Computed values

At the r²SCAN level, TiZr6Bi (P-3) shows a crystallographic density D_x of 7.386 g/cm3, an average nearest-neighbor distance ⟨d_NN⟩ of 2.866 Å, an a-axis lattice constant of 7.968 Å and a unit-cell edge length c of 9.864 Å.
According to HSE, HgAl2O4 (No. 111) has a theoretical band gap of 3.1 eV.
According to r²SCAN, Sr2Bi2O2Se3 (No. 12) has a reciprocal of the direction-averaged inverse hole effective mass of 0.445 m_e.
At the mBJ level, C7H3F2N (No. 11) (at 3 GPa) shows an average electron effective mass of 6.87 m_e.